Computed values

N₂O adsorbed on an α-cristobalite SiO₂(101) slab carrying 4.9 F per nm² (molecular adsorption, coverage 0.61 nm⁻²) was studied in HSE06-D3//r2SCAN+rVV10 (remark: not checked against measurements), where its binding energy to the surface (negative if bound) equals -0.20 eV.
Within rev-vdW-DF2 on r2SCAN+rVV10 geometries, the reaction Ge-Se + HF → Ge-F + H-Se of one molecule with one Ge-Se bond in amorphous GeSe (at one 2.55 Å bond picked for a low transition state, with the attacked Ge bonded to 2 Se, and the leaving Se to 2 Ge at an angle of 107° to the bond) (remark: the same calculation in r2SCAN+rVV10 missed its lab check on reaction energies; a learned potential made the glass; the attacked bond doesn't fully break) is found to have an energy of reaction from the separated gas molecule and glass, negative when energetically favored of 0.00 eV.
adsorbed SiH₃CH₃ → adsorbed SiH₂CH₃ + adsorbed H on Ni/Si-terminated NiSi(111) bearing 1.9 acac ligands per nm² (1.54 nm² cell, acac: acetylacetonate) was studied in harmonic transition-state theory on rev-vdW-DF2 (remark: this method missed its lab check on clean surfaces' barriers), where its log10 of the forward rate constant in s⁻¹ at 200 °C equals 9.8, its log10 of the forward rate constant in s⁻¹ at 300 °C equals 10.1, its log10 of the forward rate constant in s⁻¹ at 400 °C equals 10.3, its log10 of the reverse rate constant in s⁻¹ at 300 °C, per site at unit coverages equals 2.5 and its log10 γ (reaction probability per gas-phase collision with the surface, no blocking by the layer, 300 °C) equals -2.0.
tetragonal (P42/nmc) HfO2 with Ca on 3.12% of the cation sites, compensating vacancies on 1.56% of the O sites and uncompensated vacancies on 3.12% of the O sites (stress-free, one quasi-random Hf31CaO61 cell) was studied in DFT (r2SCAN) (remark: the same calculation in r2SCAN+rVV10 missed its lab check; the tetragonal cell is distorted, and is tetragonal only on average), where its mean static k value at fixed strain equals 35.4, its minimum principal static dielectric constant (clamped, constant strain) equals 19.5, its intermediate principal static κ at fixed strain equals 38.5 and its largest principal low-frequency dielectric constant, clamped (fixed strain) equals 48.1.
Within PBEsol on HSE06 geometries, a Se(N) center in β-Si₃N₄ (charge -2, spin 1/2, on the N site with 3 Si at a mean 1.74 Å, about C1 symmetry, nucleus: Si with 3 N at 1.78 to 1.81 Å and 1 Se at 2.33 Å, with the most spin) (remark: this charge is never the stable one; the isotropic part lacks core polarization) is found to have an A_iso(²⁹Si) of -402 MHz and an axial component b of the ²⁹Si hyperfine tensor (A∥ = a + 2b) of -29.4 MHz.
Within HISS, C_O accompanied by added F near the interface of an a-SiO₂ layer on a-InGaZnO₄ (model #2) (at a depth of 3.7 Å in amorphous InGaZnO₄ from interface 1) (remark: one site in one model; one charge is only metastable; includes a wider rearrangement of the stack; an unsure charge correction; the same calculation in HSE06 missed its lab check) is found to have a trap energy E_T − E_V for the +5/+4 transition, with respect to the a-InGaZnO₄ valence band of 5.53 eV.
Within DFT (r2SCAN), Ta at the coincidence interface of Cu(111) with C-terminated 3C-SiC(-1-1-1) (substituting on the most open Cu site, one solute atom per 0.72 nm², matched at 13:9 surface cells, rotated by 13.9°, SiC strained by -1.4% and -1.4%) (remark: not checked against measurements; an idealized interface, with no sites tried inside the SiC) is found to have a solute segregation energy, referenced to a substitutional site in bulk Cu (negative values favour segregation) of -0.21 eV.
Within ωB97X-D3(BJ), the gas-phase ligand exchange VOCl₃ + CH₃CH(CH₃)OH → VO(CH₃CH(CH₃)O)Cl₂ + HCl is found to have an entropy of reaction at 298 K and 1 bar of -31.5 J/(mol K) and a ΔZPE_rxn of -9.7 kJ/mol.
An H atom (neighbours Ga at 1.58 Å (which has 4 O); nearest O at 2.60 and 2.62 Å) at an O vacancy with one H 2.1 Å away (charge 0; as H on metal; the missing O was bonded to 3 Ga; the metals nearest to the vacant site are Ga at 1.7 Å, Ga at 2.2 Å, Ga at 2.4 Å, Ga at 3.2 Å and Ga at 3.4 Å) in amorphous In-Ga oxide (In:Ga = 1:5) was studied in HSE06 on r2SCAN geometries (remark: a learned potential made the glass; this form is never the stable one in HSE06), where its atomic s spin population ρ_s in the PAW sphere equals 0.008 electrons.
Within HSE06 ΔSCF on r2SCAN+rVV10 geometries, a Cl atom (bonded to 2 Ga of the surface) of reacted Cl2 (split into Cl (on O) and Cl (on Ga)) on clean β-Ga₂O₃(010) surface (θ = 0.73 nm⁻²) (remark: its lab check passed, but had no case like this; the surface is metastable, as it has a lower form; other products may be lower) is found to have a Cl 2p3/2 core ionization energy (relative to the vacuum level of the surface with no adsorbate, calibrated using one experimental peak) of 205.55 eV.
S(O)–Ti(Hf) in monoclinic HfO₂ (S = 1/2 center of charge +1 and roughly C1 symmetry, on the O site coordinated by 3 Hf at 2.08 Å on average) was studied in r2SCAN on HSE06 geometries (remark: this charge is never the stable one), where its integrated spin density summed over all Hf sites equals 0.03 electrons, its integrated spin density summed over all O sites equals 0.47 electrons, its integrated spin density summed over all S sites equals 0.49 electrons and its integrated spin density summed over all Ti sites equals 0.01 electrons.
Within G0W0@r2SCAN + r2SCAN relaxation energies, a Re(Cd) center in zinc-blende CdS in F-43m (remark: spin-orbit coupling matters here, and is left out; less sure for a partly filled d or f shell; not converged with the cell's size; not checked against measurements) is found to have a (+/2+) CTL above the VBM of 1.34 eV.
gas-phase ligand exchange between HfH(CH₃O)₃ and SiH₄ to form HfH₂(CH₃O)₂ and SiH₃OCH₃ was studied in ωB97M-V//ωB97X-D3(BJ) (remark: not checked against measurements), where its ΔH_rxn at 298 K equals 97.7 kJ/mol, its Gibbs free energy of reaction at 100 °C and 1 bar equals 83.1 kJ/mol, its Gibbs free energy of reaction at 200 °C and 1 bar equals 78.2 kJ/mol, its Gibbs free energy of reaction at 300 °C and 1 bar equals 73.0 kJ/mol and its Gibbs free energy of reaction at 400 °C and 1 bar equals 67.6 kJ/mol.
Within HISS, C_O with added H near the a-HfO₂/a-InGa₃Zn₂O₈ interface (at a depth of 1.9 Å in amorphous InGa₃Zn₂O₈ from interface 1) (remark: one site in one model; includes a wider rearrangement of the stack; the passivant doesn't stay bonded at the defect; its depth differs with its charge; not checked against measurements) is found to have a binding energy of H relative to a free H atom (positive if bound), Fermi level at the CBM of amorphous InGa₃Zn₂O₈ of 2.25 eV.
Within DFT (r2SCAN), As(Si)–V(Si) in 4H-SiC in P6₃mc (kk configuration on Si sites, total magnetic moment 2 μ_B for q = -1 and 1 μ_B for q = -2) (remark: the spin is unsure) is found to have a ΔQ in the one-dimensional configuration coordinate diagram (-1/-2) of 0.66 amu^½ Å and a largest atomic displacement between the -1 and -2 charge states of 0.06 Å.
Within ωB97M-V//r2SCAN+rVV10, aniline adsorbed on zinc-blende ZnS(110), with one H2S for each top Zn, a third of them split into SH and H (molecular adsorption, coverage 0.82 nm⁻²) (remark: not checked against measurements; at best metastable, as a reacted form is lower in r2SCAN+rVV10) is found to have a binding energy to the surface (negative if bound) of -0.68 eV.
A Ga atom (neighbours O at 1.85, 1.85 and 1.91 Å; nearest metal In at 3.16 Å; 1.86 Å from the defect) with the most spin in its sphere at an O vacancy with one H 2.6 Å away (charge 0; as H on metal; the missing O was bonded to 2 In and 1 Ga; the metals nearest to the vacant site are Ga at 1.9 Å, In at 2.3 Å, In at 2.3 Å, Ga at 3.0 Å and In at 3.4 Å) in a-InGaO (In:Ga = 3:1) was studied in DFT (r2SCAN) (remark: a learned potential made the glass; this form is never the stable one in HSE06), where its atomic s spin population ρ_s in the PAW sphere equals 0.112 electrons, its p-projected spin density integrated over the atomic PAW sphere equals 0.112 electrons and its local d spin magnetization in the PAW sphere equals 0.001 electrons.
An Ag(Zr) center in monoclinic ZrO₂ in P2₁/c (net magnetization 1 μB (q = +2), 0 μB (q = +1), metastable geometry for q = +1) was studied in DD-r2SCAN (remark: the same atoms are lower as another defect; the host itself traps this carrier about as well), where its (+/2+) CTL above the VBM equals 0.76 eV and its (+/2+) CTL below the CBM equals 5.25 eV.
Within transition-state theory on r2SCAN+rVV10, the reaction SiH2Br2(g) → SiH2Br* + Br* (dissociative adsorption; the two halves go to the two atoms of one dimer) at whichever two nearby dimer atoms give the lowest path (bare Si and bare Si) on clean Si(001)-(2×1) surface (2.36 nm² surface cell) (remark: this method missed its lab check on barriers) is found to have a log10 of the rate coefficient in s⁻¹ for crossing the barrier out of the adsorbed state at 400 °C of 11.4.
Within TASK, nitrogen substituting for oxygen near the interface of amorphous HfO₂ on amorphous SiO₂ (interface 1, depth 1.3 Å into a-HfO₂, 3 hafnium neighbors) (remark: one site in one model; includes a wider rearrangement of the stack; not converged with the cell's size; an unsure charge correction; the same calculation in HSE06 missed its lab check) is found to have an effective Hubbard correlation energy U of the defect at charge +2 of 1.03 eV.
The band of the O-H stretch of hydrogen-bonded OH bonded to three Mg (the lower in wavenumber of 2 such; one mode per cell) at the reacting site after the step O-H* + Hf(NMe2)4 → O-Hf(NMe2)3* + HNMe2 on hydroxylated MgO(111), with 13.1 bridging OH per nm² (cell area 0.9 nm²) was studied in r2SCAN+rVV10 (remark: not checked against measurements; the product may have lower forms), where its IR band intensity per simulation cell (electric field along the surface normal) equals 160 km/mol.
Within r2SCAN+rVV10, the reaction Se-Se + HF → Se-F + H-Se of one molecule with one Se-Se bond in As₂Se₃ in non-crystalline form (at one 2.35 Å bond picked for a low transition state, for a low product and as typical, with the attacked Se bonded to 1 Se and 1 As, and the leaving Se to 1 Se and 1 As at an angle of 101° to the bond, before the molecule comes) (remark: a learned potential made the glass) is found to have a Bader effective charge of the Se being attacked of -0.19 e and a Bader charge of the leaving selenium of -0.14 e.
An O atom (bonded to 2 Ga and 1 Zn; 3.84 Å from the defect) at an O vacancy holding two H (charge +2; as one H on metal and a hydroxyl; the missing O was bonded to 2 Ga and 2 Zn; nearest metals Ga at 1.9 Å, Zn at 1.9 Å, Ga at 2.4 Å, Zn at 2.5 Å and Zn at 3.3 Å) in amorphous Ga-Zn oxide (Ga:Zn = 2:1) was studied in LAK on r2SCAN geometries (remark: such values missed their lab check; a learned potential made the glass; the sign means little, as η is near 1), where its ¹⁷O quadrupole coupling constant (C_Q) equals 4.32 MHz.
Within HSE06 on r2SCAN geometries, one excess Pt atom in hydrogenated a-SiCN at 39 at.% H (energetically preferred site of each cell, arithmetic mean over cells) (remark: not checked against measurements; the glass is a bond-switching model; charge or spin leaves the guest in some cells; inside a band) is found to have a (2+/3+) CTL above the VBM of -0.89 eV.